CH3 adsorbed on Si-terminated PtSi(011) (axes b < a < c) precovered with 6.3 Cl per nm², 1.58 nm² cell by rev-vdW-DF2 (remark: the surface itself rearranges) → shortest bond from adsorbate C to surface Si 1.88 Å, C-H bond length within the adsorbate 1.10 Å